[HISS] O-site Cl in amorphous In-Zn mixed oxide ([In]:[Zn] = 1:2) (remark: a learned potential made the glass; not checked against measurements; the sites that gave a value needn't be typical; some of the neutral vacancies are shallow in r2SCAN, and may ionise in a larger cell): standard deviation over sites of the Fermi level, counted upwards from the conduction band minimum, at which the ion takes two electrons and parts into a neutral O vacancy and a distant ion (charge +1) = 0.20 eV
[HISS] O-site F in amorphous In-Zn mixed oxide ([In]:[Zn] = 1:5) (remark: a learned potential made the glass; not checked against measurements; the sites that gave a value needn't be typical; some of the neutral vacancies are shallow in r2SCAN, and may ionise in a larger cell): standard deviation over sites of the Fermi level, counted upwards from the conduction band minimum, at which the ion takes two electrons and parts into a neutral O vacancy and a distant ion (charge +1) = 0.38 eV